DFT results

Compound	Space group	System	Theory	net spin magnetization summed over all B sites [electrons]	net spin magnetization summed over all N sites [electrons]
h-BN	P63/mmc	N on B's site next to a vacancy of B, at the measured lattice, charge 0, spin 1/2, about Cs symmetry	DFT-HSE06	0.02	0.98